DFT results

We ran r²SCAN on Li3AuSe2 [P42/mcm] and found that its density is 5.18 g cm⁻³, its E_hull (compound itself excluded from the hull) is 26 meV/atom and its atomisation energy per atom is 3.27 eV per atom.
When double perovskite La2CoRuO6 is calculated with r²SCAN, the total magnetic moment per atom is 0.00 μ_B/atom.